Computed values

| Compound | Case | Functional | Remark | Result |
|---|---|---|---|---|
| amorphous InGaZnO4 (cooled at 3 K/ps) | O atom (neighbours Ga at 1.83 Å (which has 5 O), In at 2.10 Å (6 O), In at 2.15 Å (5 O)), defect-free, quenched sample 7 | DFT-r2SCAN | not checked against measurements; a learned potential made the glass | initial-state O 1s core-level binding energy shift relative to the O average in the defect-free film -0.61 eV |
| Si(111), with one F on each top Si atom | etch step (*Si)3Si• + SF6(g) → (*Si)3SiF + SF5(g) (the dangling bond taking F from SF6), 1.15 nm² cell | transition-state theory on HSE06-D3(BJ)//r²SCAN+rVV10 with a ωB97M-V cluster correction | r2SCAN+rVV10 missed its lab check on barriers; semilocal DFT tends to lower or remove radicals' barriers | log10 of the rate in s⁻¹ at which a free site reacts over the barrier with the gas at 1 Torr, 25 °C -6.7; log10 of the rate in s⁻¹ at which a free site reacts over the barrier with the gas at 1 Torr, 250 °C -2.3; log10 of the rate in s⁻¹ at which a free site reacts over the barrier with the gas at 1 Torr, 600 °C 0.3; log10 of the kinetic constant in s⁻¹ for the adsorbed molecule passing over the barrier at 25 °C 1.4; log10 of the kinetic constant in s⁻¹ for the adsorbed molecule passing over the barrier at 250 °C 6.5 |
| aqueous conversion of [WO(O2)(OH)2(H2O)2] (distorted pentagonal bipyramidal, singlet, ligand bound by 2 O) to [WO(O2)(OH)2] (square pyramidal, singlet, ligand bound by 2 O) | balanced by liquid water; ligand, in any protonation state: peroxide | ωB97M-V/SMD//B3LYP-D4 with no outer waters | not checked against measurements | standard ΔG at 25 °C 11.0 kJ mol⁻¹ |
| bare Ir(111) | N atom (in C2H6N; bonded to 2 C, and to Ir of the surface) of reacted ZrCp(NMe2)3 (split into C9H17N2Zr (on Ir) and C2H6N (on Ir)), coverage 0.98 per nm² | r²SCAN ΔSCF on r²SCAN+rVV10 geometries | its lab check passed, but had no case like this; other products may be lower | N 1s core-level binding energy (CLBE, Fermi-level reference, aligned to one measured peak) 397.52 eV |
| reaction Mo(N(CH3)2)4* → Mo(CH3NCH2)(N(CH3)2)3* + H* on Mo(110) precovered with 11.4 H per nm² | 1.75 nm² surface supercell | harmonic transition-state theory on optB88-vdW//rev-vdW-DF2 | the same calculation in rev-vdW-DF2 missed its lab check on clean surfaces' barriers; may be too fast, as any rise to the separated fragments isn't counted | log₁₀ of the forward rate constant k<sub>f</sub> (s⁻¹) at 200 °C 6.1; log₁₀ of the forward rate constant k<sub>f</sub> (s⁻¹) at 300 °C 7.1; log₁₀ of the forward rate constant k<sub>f</sub> (s⁻¹) at 400 °C 7.8; decadic logarithm of the reactive sticking coefficient at 300 °C in the absence of blocking by the layer 0.0 |
| the reaction SiCl2I* → SiCl2* + I* on Ru/Si-terminated CsCl-type RuSi(110) | - | optB88-vdW//rev-vdW-DF2 | the same calculation in rev-vdW-DF2 missed its lab check; the saddle has no imaginary mode on a rigid slab | E<sub>a</sub> from the adsorbed reactant 0.27 eV |
| gas-phase reaction Ba(OEt)2 → Ba(OH)(OEt) + C2H4 | - | transition-state theory on r²SCAN-D4//PBE0-D3(BJ) | not checked against measurements | lg(k∞/s⁻¹) at T = 200 °C -13.6; lg(k∞/s⁻¹) at T = 300 °C -8.8; lg(k∞/s⁻¹) at T = 400 °C -5.5 |
| 4H-silicon carbide | Pt<sub>Si</sub>, hexagonal Si site, spin moment 1 μB in charge state +1 and 2 μB in charge state 0 | HISS + one-dimensional multiphonon theory with HSE06 coupling | the spin is unsure; from an extrapolated curve; other routes probably dominate; such values missed their lab check badly, and real capture can be far faster | direct multiphonon hole capture cross-section at room temperature, charge state 0 7.5e-20 cm² |
| sinoite (disilicon dinitride oxide) | Al<sub>Si</sub>, charge 0, spin 1/2, about C1 symmetry, nucleus: O with 1 Si at 1.59 Å and 1 Al at 1.69 Å, 2.88 Å from the atom with the most spin | r²SCAN on HSE06 geometries | - | ¹⁷O quadrupole coupling constant -2.99 MHz; Voronoi spin population of the atom 0.023 electrons |
| (CH<sub>3</sub>)<sub>3</sub>CN adsorbate layer on the Si termination of hexagonal MoSi<sub>2</sub>(10-11) | 1.78 nm² surface supercell | rev-vdW-DF2 | not checked against measurements | average formation energy ΔE<sub>form</sub> per adsorbed species at 0.6 adsorbates/nm², with gaseous CH<sub>4</sub>, NH<sub>3</sub> and H<sub>2</sub> as references 1.68 eV; average formation energy ΔE<sub>form</sub> per adsorbed species at 1.1 adsorbates/nm², with gaseous CH<sub>4</sub>, NH<sub>3</sub> and H<sub>2</sub> as references 1.68 eV; average formation energy ΔE<sub>form</sub> per adsorbed species at 1.7 adsorbates/nm², with gaseous CH<sub>4</sub>, NH<sub>3</sub> and H<sub>2</sub> as references 1.69 eV; average formation energy ΔE<sub>form</sub> per adsorbed species at 2.2 adsorbates/nm², with gaseous CH<sub>4</sub>, NH<sub>3</sub> and H<sub>2</sub> as references 1.71 eV; average formation energy ΔE<sub>form</sub> per adsorbed species at 2.8 adsorbates/nm², with gaseous CH<sub>4</sub>, NH<sub>3</sub> and H<sub>2</sub> as references 1.84 eV; average formation energy ΔE<sub>form</sub> per adsorbed species at 3.4 adsorbates/nm², with gaseous CH<sub>4</sub>, NH<sub>3</sub> and H<sub>2</sub> as references 2.05 eV |
| amorphous In-Ga-Zn oxide (In:Ga:Zn = 3:1:1) | O atom (bonded to 3 In and 1 Zn; 2.95 Å from the defect) at an O vacancy holding one H (charge +1; as H on metal; the missing O was bonded to 2 In and 1 Zn; nearest metals In at 1.9 Å, In at 2.2 Å, Zn at 3.0 Å, Ga at 3.2 Å and In at 3.7 Å) | HSE06 on r²SCAN geometries | such values missed their lab check; a learned potential made the glass; includes a lasting rearrangement of the glass | ¹⁷O C_Q 1.21 MHz |
| reaction Si2Cl6* → 2 SiCl3* on Ni/Si-terminated NiSi(111) precovered with 2.6 Si per nm² | 1.16 nm² surface supercell | harmonic transition-state theory on RPBE//rev-vdW-DF2 | only an estimate, as no saddle converged; may be too fast, as any rise to the separated fragments isn't counted | log10 of the reaction probability per gas-surface collision at 300 °C -21.0 |
| a 2-atom Rh cluster on monolayer MoSe2 | unreacted with the surface | rev-vdW-DF2 | the same calculation in r2SCAN+rVV10 missed its lab check; rests on an intact structure that is metastable against reacting with the surface | energy of the heaped or upright form less the flat-lying form 1.26 eV |
| B at the Σ5 [001] symmetric tilt grain boundary with (310) boundary plane in fcc Cu | interstitial site, solute coverage 2.47 atoms/nm² | PBEsol + Landauer transport | the same calculation in r2SCAN missed its lab check on pure metals' clean boundaries; may not be converged | solute-induced increase in specific grain boundary resistance 0.073 fΩ m²; RA product 0.224 fΩ m²; average reflection probability R 20.4 %; area-normalised Landauer conductance, G/A 0.9126 ×10¹⁵ S/m² |
| hydroxylated (101) surface of α-cristobalite SiO<sub>2</sub>, 4.9 OH nm⁻², all single silanols | reaction O-H* + ZrCp(NMe2)3 → O-Zr(C5H5)(NMe2)2* + HNMe2 (first ligand exchange), surface cell area 1.63 nm² | r²SCAN+rVV10 | this method missed its lab check on barriers; a barrierless path may exist; a higher saddle may lie on the way; the saddle covers only a later part of the step | E<sub>a</sub> from the start of the path 0.21 eV; transition-state energy relative to the separated reactants -1.15 eV; reverse reaction barrier relative to the adsorbed product state 0.35 eV; energetic span of the reaction path, desorption included (largest rise from any state to a later one) 0.21 eV |
| boron segregated at the Ru(0001)∥O-terminated α-quartz SiO<sub>2</sub>(0001) coincidence interface | most favourable interstitial site, a single solute atom per 0.82 nm², 13:4 in-plane cell ratio, misoriented by 13.9°, SiO<sub>2</sub> strained -0.9%/-0.9% | DFT-r2SCAN | not checked against measurements; an idealized interface, with no sites tried inside the SiO2 | energy change on moving the solute from an interstitial site in bulk Ru to the segregation site -2.93 eV |
| a-InGaZnO (In:Ga:Zn = 2:1:1) | O atom (bonded to 4 In at 2.13 to 2.29 Å), non-defective cell, melt-quench realization 3 | r²SCAN with semicore states | such values missed their lab check; a learned potential made the glass | ¹⁷O C_Q -2.02 MHz |
| water-induced Si–O bond scission in aqueous SiF<sub>3</sub>-OSi(OH)<sub>2</sub>F (a molecular model of SiO<sub>2</sub>) | 3 additional explicit water molecules, pure water, associative mechanism | ωB97M-V/SMD//B3LYP-D4 | this method missed its lab check; in ωB97M-V/SMD it lies below a neighboring minimum, so is no barrier from that side | relative Gibbs energy of the third transition state (hydrogen transfer, 25 °C, separated reactants = 0) 19.3 kJ mol⁻¹ |
| reaction hfac* → CHC(CF3)O* + CF3CO* on Rh(211) | hfac: hexafluoroacetylacetonate | r²SCAN+rVV10//rev-vdW-DF2 | not checked against measurements; the slab's lower magnetic state isn't used | ΔE<sub>r</sub> (each adsorbed species calculated separately) 0.05 eV |
| oxidation of the Ge–Ge bond in the germanium cluster model GeH(GeH<sub>3</sub>)F–GeH<sub>3</sub> by peracetic acid in aqueous solution | 1 M etchant, +3 explicit H2O, multi-step oxidation | r²SCAN-D4/SMD//B3LYP-D4 | this method missed its lab check; ωB97M-V's barriers for Ge and SiGe are far above those from measured etch rates | Δ‡G at 25 °C (greatest increase from the reactants or any preceding local minimum) 69.7 kJ mol⁻¹; log10 of the pseudo-first-order Eyring rate constant per bond in s⁻¹ at 25 °C and 1 mol/L etchant 0.6 |
| a-HfO<sub>2</sub> slab with 6.7 surface OH per nm² | reaction O-[C4H12NSi]* + HfCp2Cl2 → O-Hf(C5H5)2Cl* + [C4H12NSi]Cl (HfCp2Cl2 = dichlorobis(cyclopentadienyl)hafnium) at a full inhibitor layer of bis(dimethylamino)dimethylsilane (bound by SiMe2(NMe2)2 + H* → SiC4H12N* + C2H7N; 1.7 per nm²), 1.19 nm² surface unit cell | r²SCAN+rVV10 | not checked against measurements; from a constrained structure, not a true saddle; one patch of a glass that a learned potential made | transition-state energy relative to the separated reactants 3.15 eV; activation energy from the adsorbed state 3.82 eV |
| the gas-phase dissociative ionization e⁻ + Ag(OH) → Ag + OH⁺ + 2 e⁻ | - | r²SCAN-D4//ωB97X-D3(BJ) | not checked against measurements | minimum energy thermochemically required for the reaction at 0 K 15.31 eV |
| the gas-phase dissociative ionization e⁻ + SnH2(OH2) → SnH2⁺ (as loosely held pieces) + H2O + 2 e⁻ | - | PBE0-D3(BJ)//ωB97X-D3(BJ) | not checked against measurements | minimum energy thermochemically required for the reaction at 0 K 8.24 eV |
| second intermediate that forms as water, with the help of HF, splits the Si–N bond of the silicon nitride model cluster Si(NH<sub>2</sub>)<sub>3</sub>-NH<sub>2</sub> in aqueous solution | 3 further explicit waters, etchant at 1 mol/L, associative path; at this point: adduct | B3LYP-D4/C-PCM | - | length of the Si–N bond to the leaving group 2.007 angstrom; d(Si–O) of the new bond 1.845 angstrom; bond angle between the newly attached and departing groups 179 ° |